At the SevenNet-l3i5 (machine-learned potential) level, Mn1 Ni1 Te2 (space group No. 166) shows a G_Hill of 28.57 GPa, a Young's modulus (Voigt–Reuss–Hill average) of 78.06 GPa, a second-order elastic constant C11 of 143.8 GPa, a second-order elastic constant C12 of 85.75 GPa, a second-order elastic constant C13 of 79.41 GPa and a second-order elastic constant C33 of 110.4 GPa.
According to DFT-PBE, the (110) surface of gupeiite (triiron silicide) (slab thickness = 5.9 Å) has a magnetization M of 1.5 Bohr magnetons per atom.